r2SCAN+D3(BJ) predicts that monoclinic F2 H4 P2 Sn1 in #12 has a shortest H–neighbor distance in the first coordination shell of 1.405 angstrom and a longest center-to-vertex distance in the H coordination polyhedron of 1.412 angstrom. r2SCAN gives CsHF in C2/m (at 4.5 GPa) (remark: doubtful: two programs disagree under PBEsol) a shortest H–neighbor distance in the first coordination shell of 0.757 angstrom and a longest center-to-vertex distance in the H coordination polyhedron of 0.757 angstrom. HSE06 predicts that Rb3Al2GaBi3H3 in R3 (+3% uniaxial strain along [1-100]) (remark: doubtful: two programs disagree under PBEsol) has a shortest H–neighbor distance in the first coordination shell of 1.642 angstrom and a longest center-to-vertex distance in the H coordination polyhedron of 1.653 angstrom.